Formula; Space group; Case; Theory; Result; measured
rhombohedral AcHfN₂; No. 166; -; r2SCAN; "crystallographic density Dx 11.83 g/cm³; cohesive energy of the solid 6.42 eV per atom; total DOS at the Fermi energy 0.261 per eV per atom"; -
cubic Pd₁₁Ge₂Te₂; No. 227; -; r2SCAN+rVV10; "crystallographic density Dx 11.06 g/cm³; energy above the convex hull of competing phases 8 meV/atom; cohesive energy of the solid 4.51 eV per atom; total DOS at the Fermi energy 0.45 per eV per atom"; -
monoclinic Al₂₄SnGe₄TcO₄₈; No. 8; -; r2SCAN; "crystallographic density Dx 4.05 g/cm³; energy above the convex hull of competing phases 33 meV/atom; cohesive energy of the solid 6.11 eV per atom"; -
tetragonal V₅S₄; No. 87; -; r2SCAN; "crystallographic density Dx 4.77 g/cm³; energy above the convex hull of competing phases 96 meV/atom; cohesive energy of the solid 4.99 eV per atom"; -
cubic Ir₃CuAl₄; No. 229; -; r2SCAN; "crystallographic density Dx 11.64 g/cm³; energy above the convex hull of competing phases 54 meV/atom; cohesive energy of the solid 5.78 eV per atom; total DOS at the Fermi energy 0.37 per eV per atom"; -
hexagonal TiTa₂N₃; No. 189; -; PBEsol; "crystallographic density Dx 12.17 g/cm³; energy above the convex hull of competing phases 132 meV/atom; total DOS at the Fermi energy 0.51 per eV per atom"; -
monoclinic ZrTeO₅; No. 14; -; r2SCAN; "crystallographic density Dx 5.80 g/cm³; energy above the convex hull of competing phases 41 meV/atom; cohesive energy of the solid 5.29 eV per atom"; -
Ag2ZnF4; Fd-3m; -; r2SCAN; "crystallographic density Dx 5.59 g/cm³; energy above the convex hull of competing phases 77 meV/atom; cohesive energy of the solid 3.21 eV per atom"; -
monoclinic Cs₂Rb₃Sr₂Ta₂O₈F₃; No. 5; -; r2SCAN; "crystallographic density Dx 4.32 g/cm³; energy above the convex hull of competing phases 33 meV/atom; cohesive energy of the solid 5.34 eV per atom"; -
orthorhombic K₂Au₃Te₃; No. 43; -; r2SCAN; "crystallographic density Dx 6.60 g/cm³; energy above the convex hull of competing phases 119 meV/atom; cohesive energy of the solid 2.83 eV per atom; total DOS at the Fermi energy 0.42 per eV per atom"; -
orthorhombic ZnSeO₃ (zinc selenite); No. 62; -; r2SCAN+rVV10; "crystallographic density Dx 5.67 g/cm³; energy above the convex hull of competing phases 22 meV/atom; cohesive energy of the solid 3.80 eV per atom"; ZnSeO3 (α): density = 3.94 g/cm³
KZr2Se4; Cmcm; -; r2SCAN+rVV10; "crystallographic density Dx 4.34 g/cm³; cohesive energy of the solid 4.94 eV per atom; total DOS at the Fermi energy 0.186 per eV per atom"; -
monoclinic LiMg₂ZnInO₅; No. 8; -; r2SCAN; "crystallographic density Dx 5.29 g/cm³; energy above the convex hull of competing phases 34 meV/atom; cohesive energy of the solid 4.56 eV per atom"; -
tetragonal TaAu₂; No. 139; -; r2SCAN; "crystallographic density Dx 18.09 g/cm³; energy above the convex hull of competing phases 20 meV/atom; cohesive energy of the solid 5.01 eV per atom; total DOS at the Fermi energy 0.38 per eV per atom"; -
tetragonal AgZn₂AlTe₄; No. 111; -; r2SCAN+rVV10; "crystallographic density Dx 5.52 g/cm³; energy above the convex hull of competing phases 23 meV/atom; cohesive energy of the solid 2.98 eV per atom"; -
tetragonal Cu₂GaAlSe₄; No. 82; -; r2SCAN; "crystallographic density Dx 5.17 g/cm³; energy above the convex hull of competing phases 1 meV/atom; cohesive energy of the solid 3.71 eV per atom"; -
orthorhombic Lu₂CdSe₄; No. 74; -; r2SCAN+rVV10; "crystallographic density Dx 7.23 g/cm³; energy above the convex hull of competing phases 69 meV/atom; cohesive energy of the solid 4.68 eV per atom"; Lu2CdSe4 (spinel, Fd-3m): density = 6.7 g/cm³
cubic perovskite rubidium tantalate; -; -; PBEsol; "crystallographic density Dx 8.02 g/cm³; energy above the convex hull of competing phases 12 meV/atom"; -
hexagonal PrNi₄B; No. 191; -; r2SCAN; "crystallographic density Dx 8.38 g/cm³; energy above the convex hull of competing phases -8 meV/atom; total DOS at the Fermi energy 0.38 per eV per atom"; -
rhombohedral Mg₄CrRhV₆O₁₆; No. 166; -; r2SCAN; "crystallographic density Dx 4.55 g/cm³; energy above the convex hull of competing phases 71 meV/atom; cohesive energy of the solid 5.78 eV per atom"; -
monoclinic Cr₄C₃; No. 12; -; r2SCAN; "crystallographic density Dx 5.90 g/cm³; energy above the convex hull of competing phases 50 meV/atom; cohesive energy of the solid 5.21 eV per atom; total DOS at the Fermi energy 0.52 per eV per atom"; -
monoclinic Ta₅Ru₆Sn; No. 10; -; r2SCAN; "crystallographic density Dx 14.29 g/cm³; energy above the convex hull of competing phases 42 meV/atom; cohesive energy of the solid 7.07 eV per atom; total DOS at the Fermi energy 0.54 per eV per atom"; -
orthorhombic YScGa₄; No. 44; -; r2SCAN; "crystallographic density Dx 6.03 g/cm³; energy above the convex hull of competing phases 41 meV/atom; cohesive energy of the solid 3.91 eV per atom; total DOS at the Fermi energy 0.51 per eV per atom"; -
triclinic Fe₉O₁₀; No. 2; -; r2SCAN+U+rVV10; "crystallographic density Dx 5.46 g/cm³; energy above the convex hull of competing phases 48 meV/atom"; -
Y5Ge4Se14; C2/m; -; r2SCAN+rVV10; "crystallographic density Dx 4.82 g/cm³; energy above the convex hull of competing phases 80 meV/atom; cohesive energy of the solid 4.54 eV per atom; total DOS at the Fermi energy 0.48 per eV per atom"; -
Li2CaMgAl2N4; P21; -; r2SCAN; "crystallographic density Dx 2.93 g/cm³; energy above the convex hull of competing phases 38 meV/atom; cohesive energy of the solid 4.47 eV per atom"; -
rhombohedral Ba₈Zr₃Ta₄O₂₄; No. 166; -; r2SCAN; "crystallographic density Dx 7.09 g/cm³; energy above the convex hull of competing phases 28 meV/atom; cohesive energy of the solid 6.82 eV per atom"; -
orthorhombic NaCa₁₄Ru(O₂)₁₆; No. 44; -; r2SCAN; "crystallographic density Dx 3.42 g/cm³; energy above the convex hull of competing phases 169 meV/atom; cohesive energy of the solid 4.54 eV per atom"; -
Cu2NS4; P2/m; -; r2SCAN+rVV10; "crystallographic density Dx 3.62 g/cm³; energy above the convex hull of competing phases 65 meV/atom; cohesive energy of the solid 3.75 eV per atom; total DOS at the Fermi energy 0.32 per eV per atom"; -
RbGa4O(OH)3F8; P1; no spin; r2SCAN; crystallographic density Dx 3.69 g/cm³; -
monoclinic Zr₇N₁₀; No. 12; -; r2SCAN; "crystallographic density Dx 5.49 g/cm³; energy above the convex hull of competing phases 266 meV/atom; cohesive energy of the solid 6.63 eV per atom; total DOS at the Fermi energy 0.21 per eV per atom"; -
monoclinic NbO(AsO₄); No. 14; -; r2SCAN; "crystallographic density Dx 3.91 g/cm³; energy above the convex hull of competing phases -47 meV/atom; cohesive energy of the solid 5.47 eV per atom"; -